Computed values

formula	symmetry	system	theory	calculated band-gap bowing [eV]
PbSeS (S content 51.1%)	Fm-3m	substitutionally disordered alloy	HSE06	-0.02